## the gas-phase protolysis PtCl2(CO)2 + CH3CH2OH → Pt(CH3CH2O)Cl(CO)2 + HCl
ωB97X-D3(BJ) results
reaction entropy at 298 K and 1 bar: -23.0 J/(mol K)
zero-point contribution to the reaction enthalpy: -10.0 kJ/mol

## the gas-phase ligand exchange SiH2ClCH3 + SiH4 → SiH3Cl + SiH3CH3
ωB97X-D3(BJ) results
reaction entropy at 298 K and 1 bar: 3.7 J/(mol K)
zero-point contribution to the reaction enthalpy: 1.8 kJ/mol